Computed values

rutile titanium dioxide, S substitutional on O (S_O)
functional: r²SCAN with HSE06 band edges
remark: a further charge may be stable; a charge may not be stable
most positive thermodynamically stable charge state: 6 e
lowest stable charge state: 0.00 e